First-principles data

Within ωB97M(2)//PBE0-D3(BJ), the gas-phase reaction Ni(EtCp)2 → Ni(EtCp)(CH3) + cyclo[C(CH2)CHCHCHCH] (remark: not checked against measurements) is found to have a reaction enthalpy at 298 K of 287.9 kJ/mol.
Within ωB97M-V/SMD//B3LYP-D4 with no outer waters, aqueous [Mn(C6H5N3)(H2O)5]²⁺ (octahedral, sextet, ligand bound by 1 ring N, protonated at ring N; ligand, in any protonation state: benzotriazole) is found to have an IAO-derived charge on the manganese atom of 1.46 e, an intrinsic atomic orbital charge on the benzotriazole ligand of 0.12 e, a mean IAO fragment charge per aquo ligand of 0.08 e, a highest IAO charge on any H atom of 0.435 e and an unpaired spin population on the Mn atom of 4.81.
Bi4 cluster adsorbed on graphene (unreacted on the surface) was studied in rev-vdW-DF2 (remark: the same calculation in r2SCAN+rVV10 missed its lab check), where its energy of the heaped or upright form less the flat-lying form equals -1.66 eV.
Zr on B's site in zinc-blende BP [F-43m] (charge +1, Zr relaxed off the site) was studied in GGA-PBEsol (remark: from a small supercell, whose images affect the defect strongly), where its on-site IFC of Zr (softest axis) equals 10.7 eV/Å², its on-site IFC of Zr (intermediate axis) equals 27.9 eV/Å² and its Zr self-force constant along the stiffest principal axis equals 27.9 eV/Å².
Within r²SCAN, β-Ga2O3 (C2/m) with H on 2.78% of the O sites (1.6×10²¹ cm⁻³) (periodic array of neutral dopants, site beside 3 Ga (1 of them tetrahedral), at the undoped r2SCAN lattice, site symmetry m, no spin-orbit coupling) (remark: not checked against measurements; another form is close in energy, and other methods may prefer it) is found to have a penetration of the Fermi level into the conduction band of the impurity-free host with as many electrons in a uniform positive background of 1.364 eV.
Within HSE06-D3(BJ)//r²SCAN+rVV10, the reaction C3H8(g) → CH(CH3)2* + H* (dissociative adsorption; CH(CH3)2 goes to the Si atom and H to the C atom) at an atom of a step's edge and a top atom bonded to it (bare Si and bare C) on otherwise hydrogen-terminated 4H-SiC(000-1) surface with steps one bilayer high (in-plane supercell area 2.62 nm²) (remark: r2SCAN+rVV10 missed its lab check on barriers) is found to have an Ea (relative to the adsorbed state) of 1.55 eV, a TS energy vs. separated reactants of 1.09 eV, a reverse activation barrier Ea(rev) of 3.47 eV and an overall reaction barrier, maximum energy rise from any state to a subsequent state of 1.55 eV.
the asymmetric Σ11 (995)/(-3 -3 13) [1-10] tilt grain boundary in face-centered cubic rhodium was studied in GGA-PBEsol (remark: not checked against measurements; a lower structure may exist; the work of separation may be too high; may not be converged; may depend on the cell's size), where its work of separation (W_sep) equals 4.49 J m⁻².
Within scalar-relativistic PBE0, the Ca + V system (two neutral atoms in free space) (head-on approach along the lowest potential curve found, at the stated c.m. energy) (remark: not checked against measurements) is found to have a classical turning point at 1000 eV of 0.4851 Å and a classical turning point at 3000 eV of 0.3241 Å.
the reaction CH3C(CH2)NC(CH3)N* → CH3C(CH)NC(CH3)N* + H* on Al/Ni-terminated NiAl(110) was studied in r²SCAN+rVV10//rev-vdW-DF2 (remark: the same calculation in rev-vdW-DF2 missed its lab check), where its activation energy from the adsorbed reactant equals 0.53 eV.
interstitial O in a stack of amorphous HfO2 between TaN(001) electrodes (3.3 Å inside the electrode from interface 1, 8.0×10¹³ per cm²) was studied in LAK (remark: one site in one model; includes a wider rearrangement of the stack; only its sign was checked against measurements), where its electron barrier shift (positive for an increase in effective work function) equals 0.05 eV.
Within r²SCAN+rVV10, a free-standing (11-20) film of 10 cation layers cut from wurtzite (P63mc) GaN (with 1 HF taken up on each face per 29 Å² cell) (remark: not checked against measurements; sensitive to the arrangement of H) is found to have an unsigned vacuum potential jump ΔV_vac between opposite faces of 0.00 eV and an IP − IP_bare (each from the bulk valence band edge and averaged over both faces) of 0.94 eV.
Within r²SCAN+rVV10, the removal of one surface atom as AlF3(g) on initially clean Al(110) after adsorption of 6.7 F atoms per nm² (0.90 nm² slab cell) (remark: not checked against measurements; a rebuilt layer, which a real surface needn't reach; an upper bound) is found to have a ΔE_removal at the most favorable site found, with any ligands drawn from the surface of 2.74 eV.
the gas-phase dissociative ionization e⁻ + aniline → Ph + NH2⁺ + 2 e⁻ was studied in PBE0-D3(BJ)//ωB97X-D3(BJ), where its thermodynamic threshold (T = 0 K) equals 15.49 eV.
The band of the O-H stretch of hydrogen-bonded OH bonded to Si (the higher in wavenumber of 2 such; one mode per cell) at the reacting site after the step Hf-O-H* + SiCl4 → Hf-O-SiCl3* + HCl (earlier: HfCl4 binds at O-H and loses Cl as HCl, then H2O replaces the grafted group's Cl with OH, releasing HCl (three times)) on hydroxylated α-cristobalite SiO2(101) (single silanols, 4.9 OH/nm²) (1.6 nm² per periodic cell) was studied in GGA-PBEsol (remark: not checked against measurements; a dipole slope is far from the other methods'; the product may have lower forms; rough, from few k-points), where its IR band intensity per simulation cell (sum over both field directions parallel to the surface) equals 740 km/mol.
Within rev-vdW-DF2, cyclo[CCHCH2CHCHCH] adsorbed on Co(0001) (remark: this method missed its lab check) is found to have a formation energy with CH4(g) and H2(g) as reference states of 5.79 eV.
rutile-structured TiO2 with Ti-site Ge substitution (1 in 8 f.u.) ((110)-oriented film under +2% biaxial strain, space group Cm) was studied in GGA-PBEsol (remark: not checked against measurements; for one orientation of the dopants), where its energy of the strained cell relative to the stress-free cell equals 32.6 meV per formula unit and its ⟨σ∥⟩ (tension positive) equals 7.6 GPa.